{"compound": "YGaN2", "space_group": "P3m1", "system": "+1.2% biaxial strain in the (0001) plane", "method": "PBEsol", "volume [Å3/atom]": 14.8}